According to SevenNet-0 (machine-learned potential), Li2NbO6Os in R-3 (remark: doubtful: the cell and its end members may not have kept one structure) has a mixing enthalpy with respect to R-3c LiOsO3 and R-3c LiNbO3 of -8.928 meV/atom.